1. zinc-blende BP in F-43m, Sb on B's site, charge +1, 1 unpaired electron, no free-carrier scattering, 1e20 defects/cm³: PBEsol (partly with r²SCAN force constants) + T-matrix and Boltzmann transport (remark: the same calculation in r2SCAN missed its lab check on dopants that give free carriers; leaves out scattering by the defect's spin or reorientation; from a small supercell, whose images affect the defect strongly) mean phonon-defect scattering rate (1.5 THz) 1.2 ns⁻¹, mean phonon-defect scattering rate (2 THz) 9.1 ns⁻¹, mean phonon-defect scattering rate (3 THz) 460 ns⁻¹, mean phonon-defect scattering rate (4 THz) 40 ns⁻¹, mean phonon-defect scattering rate (6 THz) 70 ns⁻¹, mean phonon-defect scattering rate (8 THz) 110 ns⁻¹
2. InGaZnO4 (amorphous), O atom (bonded to 2 Ga and 1 Zn; to 1 In, 2 Ga and 1 Zn without the defect; 2.80 Å from the defect) at an O vacancy (charge 0; the missing O was bonded to 1 In, 1 Ga and 1 Zn; nearest metals In at 1.6 Å, Ga at 1.6 Å, Zn at 2.7 Å, Zn at 3.1 Å and Ga at 3.4 Å): HSE06 on r²SCAN geometries (remark: such values missed their lab check; a learned potential made the glass) quadrupole coupling C_Q of ¹⁷O -3.95 MHz
3. bare W(100), one impact of a neutral 8 eV He atom, incident along the normal, on a line that passes 0.46 Å from W at the top and 1.80 Å from W 1.5 Å below the top, slab at 0 K: r²SCAN molecular dynamics (remark: not checked against measurements; one trajectory, not a mean) kinetic energy of the reflected He 7.52 eV, share of its energy that the reflected He keeps 94.0 %, exit angle of the reflected He (from the normal) 39 degrees, scattering angle of the reflected He (from its incident direction) 141 degrees
4. three-reactant thermal ALD of molybdenum on the Mo(110) facet, with a MoBr4 dose, then a NH3 dose, then a H2 dose, doses: 10 Pa for 2 s then 100 Pa for 10 s then 100 Pa for 10 s, with 5 s purges: a mean-field microkinetic model on rev-vdW-DF2 (worse than guessing on published processes) (remark: this model missed its lab check; no growth of Mo, with solid MoN favoured; that may be false, as this functional puts deposition too far uphill) net Mo growth per cycle (100 °C) 0.00 atoms/nm², net Mo growth per cycle (200 °C) 0.00 atoms/nm², net Mo growth per cycle (300 °C) 0.00 atoms/nm²
5. bare TiN(100) surface, reaction MoCl5 → MoCl4* + Cl* at a full inhibitor layer of butyltrihydroxysilane (bound by Si(nBu)(OH)3 → SiC4H11O3* + ½ H2; 5.6 per nm²), 1.78 nm² cell: rev-vdW-DF2//r²SCAN+rVV10 (remark: not checked against measurements; a surface atom is drawn up, over an unknown barrier; from a constrained structure, not a true saddle) transition-state energy (relative to the separated reactants) 4.87 eV, shift of the transition-state energy by the inhibitor (inhibited less uninhibited surface, each at its best site) 9.70 eV
6. bare CoSi2(111), ending in a Si-Co-Si trilayer, Cl atom (bonded to Ta; Cl-Ta 2.28 Å; one of 2 alike) of intact adsorbed TaCl5, coverage 0.91 per nm²: RPBE ΔSCF on r²SCAN+rVV10 geometries (remark: its lab check passed, but had no case like this; at best metastable, as a reacted form is lower) core-level Cl 2p3/2 binding energy (from the Fermi level, calibrated to one measured line) 198.48 eV
7. amorphous HfO2 surface of 6.7 OH/nm² carrying the O-MoO2Cl* product of the MoO2Cl2 step O-H* + MoO2Cl2 → O-MoO2Cl* + HCl, reaction MoO2Cl* + H2 → MoHOCl(OH)*, 1.19 nm² cell, gas at 10 Pa: transition-state theory on rev-vdW-DF2//r²SCAN+rVV10 (remark: not checked against measurements; a lower path may exist; one patch of a glass that a learned potential made; the product can fall back, so it assumes a further step that takes 1 s; with estimated vibrations) log10 of the net rate per site in s⁻¹, ignoring competing reactions (150 °C) -16.9, log10 of the net rate per site in s⁻¹, ignoring competing reactions (250 °C) -15.9, log10 of the net rate per site in s⁻¹, ignoring competing reactions (350 °C) -15.2, log10 of the net rate per site in s⁻¹, ignoring competing reactions (450 °C) -14.8
8. amorphous In-Ga-Zn oxide (In:Ga:Zn = 5:1:3), O atom (bonded to 4 In at 2.16 to 2.30 Å), defect-free, quenched sample 2: r²SCAN with semicore states (remark: such values missed their lab check; a learned potential made the glass; the sign means little, as η is near 1) quadrupole coupling C_Q of ¹⁷O -1.59 MHz
9. (0001)-cut slab of B4 (wurtzite, P63mc) ZnO with 10 cationic layers and vacuum on both sides, bare: r²SCAN+rVV10 (remark: not checked against measurements; the relaxation didn't fully converge) mean bond length in cation layer 7 (counted from the polarization's positive face) 1.959 Å, mean bond length in cation layer 8 (counted from the polarization's positive face) 1.958 Å, mean bond length in cation layer 9 (counted from the polarization's positive face) 1.950 Å, mean bond length in cation layer 10 (counted from the polarization's positive face) 1.916 Å
10. transition state for diffusion of B into the Si-terminated C54-TiSi2(111) surface, axes a < b < c, 1.5 B atoms/nm², between its most stable site up to 2.15 Å deep and that 2.15 to 4.3 Å deep: rev-vdW-DF2 (remark: the clean surface is partly reconstructed) height of B above the clean surface's top atoms -2.53 Å, distance from B to the nearest Si 1.91 Å, distance from B to the nearest Ti 2.07 Å, Bader charge of B -1.36 e
11. amorphous InGaZnO_x (In/Ga/Zn molar ratio 2/1/3), O atom (neighbours Zn at 1.94 Å (which has 4 O), In at 2.15 Å (5 O), Zn at 2.16 Å (5 O), In at 2.24 Å (5 O); 3.34 Å from the defect) at an O vacancy holding one H (charge +1; as H on metal; the missing O was bonded to 1 In and 2 Zn; nearest metals Zn at 2.0 Å, Zn at 2.2 Å, In at 2.5 Å, Zn at 3.0 Å and In at 3.1 Å): LAK on r²SCAN geometries (remark: such values missed their lab check; a learned potential made the glass) quadrupole coupling C_Q of ¹⁷O -3.59 MHz, field-gradient asymmetry η 0.81
12. the reaction AlH3(N(CH3)3)* → AlH2(N(CH3)3)* + H* on Al/Ni-terminated NiAl(110) precovered with 2.4 acac per nm², 1.64 nm² cell, acac: acetylacetonate: harmonic transition-state theory on RPBE//rev-vdW-DF2 (remark: may be too fast, as any rise to the separated fragments isn't counted) log10 of the forward rate constant in s⁻¹ (200 °C) 11.1, log10 of the forward rate constant in s⁻¹ (300 °C) 11.5, log10 of the forward rate constant in s⁻¹ (400 °C) 11.8, log10 of the reaction probability per collision from the gas (300 °C, if the layer doesn't block it) -8.9
13. amorphous WO3 with an OH density of 4.1 nm⁻², as a model of native W oxide, tetrakis(dimethylamido)hafnium adsorbed on a full inhibitor layer of trimethoxy(propyl)silane (bound by Si(nPr)(OMe)3 + H* → SiC5H13O2* + CH4O; 2.0 per nm²), less one molecule per cell,, 1.46 nm² cell, gas at 10 Pa: transition-state theory on r²SCAN+rVV10 (remark: not checked against measurements; one patch of a glass that a learned potential made; with estimated vibrations) log10 of the equilibrium fractional coverage by the intact molecule, ignoring reactions (250 °C) -5.7
14. gas-phase reaction ReO3Et → ReO3H + C2H4: ωB97M(2)//PBE0-D3(BJ) (remark: not checked against measurements) activation enthalpy at 298 K (one step) 250.7 kJ/mol
15. an isolated pair of neutral V and W atoms, lowest electronic state found, relative to the separate atoms: scalar-relativistic Hartree-Fock (remark: not checked against measurements; lacks spin-orbit coupling, which matters here) interaction energy (1.6 Å apart) 9.103 eV, interaction energy (1.8 Å apart) 4.720 eV, interaction energy (2 Å apart) 2.625 eV
16. amorphous SiO2 with 4.1 OH per nm², reaction WF6 → WF5* + F* at a full inhibitor layer of acetic acid (bound by AcOH + OH* → C2H3O2* + H2O; 3.4 per nm²), less one molecule per cell,, 1.45 nm² cell, gas at 10 Pa: transition-state theory on optB88-vdW//r²SCAN+rVV10 (remark: not checked against measurements; one patch of a glass that a learned potential made; the slab has a lower form; with estimated vibrations) log10 of the rate constant of the reaction from the adsorbed state in s⁻¹ (400 °C) 0.9